With r2SCAN+D3(BJ)-ATM, we obtain for a (11-20)-oriented hexagonal RbCaCO3F surface (P-6m2) (10.2 Å film) a surface formation energy of 0.6 J m⁻². Calculations on a (100)-oriented monoclinic PtIn5 surface (P2_1/m) (8.3 Å film) with r2SCAN+SOC (remark: doubtful: it includes the strain energy of another functional's geometry) yield a surface formation energy of 0.6 J m⁻². Calculations on a (001)-oriented orthorhombic Ni5SnAs2 surface (Immm) (16.7 Å film) with r2SCAN yield an electron work function of 5.1 eV. With r2SCAN+SOC, we obtain for Ti4Mo3 (C2/m) (remark: doubtful: it includes the strain energy of another functional's geometry) an enthalpy of formation of -0.1 eV per atom. With HSE06, we obtain for a neutral H interstitial in tetragonal ordered Hf4.5Ti0.5In (P4/mmm) (24-atom cell) an electronic DOS in a window of about ±0.4 eV centered on the Fermi energy of 0.730 states/eV per atom. With PBEsol, we obtain for a (11-20)-oriented trigonal Mn2SnF6 surface (P-31m) (11.1 Å film) a magnetization M of 1.1 μB per atom. With PET-MAD-S 1.6 (machine-learned potential), we obtain for monoclinic Ba4Sr3Ca2 (C2/m) a Hill-averaged shear modulus GH of 4.35 GPa, a Young's modulus (Voigt–Reuss–Hill average) of 11.54 GPa, a Poisson's ratio from the Hill-averaged bulk and shear moduli of 0.327, a polycrystalline P-wave velocity of 2.392 km/s, a transverse elastic wave velocity in the polycrystal of 1.212 km/s and a θD^el of 106.0 K. With GAM, we obtain for a (010)-oriented orthorhombic ScAgSnS3 surface (Cmcm) (6.8 Å film) (remark: doubtful: it includes the strain energy of another functional's geometry) a surface formation energy of 0.0 J m⁻². Calculations on a neutral Cl vacancy defect in tetragonal Rb2CaCl2I2 (I4/mmm) (35-atom cell) with PBEsol yield a total spin moment per cell of 1 μB and a maximum local spin moment of 0.056 μB. With r2SCAN, we obtain for a (100)-oriented tetragonal Co3Cu4 surface (I4mm) (6.2 Å film) a magnetization M of 0.8 μB per atom. Calculations on a neutral Ne interstitial in rhombohedral K3YCl6 (R-3) (30-atom cell) with HSE06 (remark: doubtful: the cell, or its vacuum, may be too small for this result) yield a calculated largest spacing between adjacent energy levels near the Fermi level of 6.497 eV and a calculated gap between the highest occupied and lowest unoccupied levels of 6.497 eV. Calculations on Fe-site Sb in α-bismuth ferrite (1 in 8) with r2SCAN (remark: doubtful) yield a substitutional energy of 2.0 eV.